Calculated properties

r2SCAN gives Pt on Si's site in HfSiO4 (I41/amd) a distance from the Pt atom to its nearest neighbour, O (charge -2) of 1.98 Å, a displacement of the Pt atom from the lattice site (charge -2) of 0.00 Å, a distance from the Pt atom to its nearest neighbour, O (charge -4) of 1.97 Å and a displacement of the Pt atom from the lattice site (charge -4) of 0.92 Å. DD-RSH-CAM predicts that substitutional Pt on the Al site in normal spinel MgAl2O4 (remark: this charge state isn't settled) has a distance from the Pt atom to its nearest neighbour, O (charge -3) of 2.00 Å and a displacement of the Pt atom from the lattice site (charge -3) of 1.07 Å.